MgZn$_2$O$_3$ (Imm2), (010) surface, 9.8 Å film; GGA-PBE; average nearest-neighbor distance ⟨d$_{NN}$⟩ 1.944 Å; height difference between the highest and lowest nuclei in the film 8.081 Å; minimum nearest-neighbour distance 1.872 Å
Mn$_2$Co$_{21}$B$_6$ (Fm$\bar{3}$m), Mn$_{i}^{0}$, 29-atom cell; GGA-PBEsol; maximum host-atom displacement Δr$_{max}$ 0.100 Å
KNiS$_2$ (C2/c), (001) surface, 10.2 Å film; r²SCAN (remark: doubtful: it includes the strain energy of another functional's geometry); E$_{surf}$ 0.51 J/m^2
Mg$_3$SeO$_6$ (R$\bar{3}$); HSE06@PBE; calculated band-gap energy 4.43 eV